DFT results

Task: estimate the HSE06 hybrid DFT result for C7H8Br2Pd (Pnma).
Answer: calculated band gap 3.11 eV